First-principles data

O interstitial at the asymmetric Σ27 (1 -4 1)/(-11 -4 5) grain boundary in fcc Cu (35.4° misorientation), site at rank 12 of 91 in descending stability according to a machine-learned interatomic potential, solute atoms per area 1.23 nm⁻² by DFT (r2SCAN) (remark: the solute changed the boundary's structure) => minimum O-Cu internuclear distance 1.95 Å, QTAIM (Bader) atomic charge of the O solute -1.10 e, Voronoi cell volume of the O solute 9.8 Å³
CoSi2, B step (close-packed, with a triangular microfacet) on the (111) surface, fluorite structure, unreconstructed, terrace ending in a whole Si-Co-Si layer, one layer high, from the vicinal (221) surface with terraces 10.8 Å wide, second lowest-energy edge termination in PBEsol at midway chemical potentials, whose least coordinated atom is Si with 4 neighbours, with 1 more Si atom per period than the crystal and its terraces would have by DFT-PBEsol => relaxation-induced lowering of the step energy E_step per repeat unit along the edge 47 meV, total coordination deficit per step period relative to the terraces (r_cut = 2.76 Å) 3.33, step-edge repeat length 3.76 Å, step height h 3.07 Å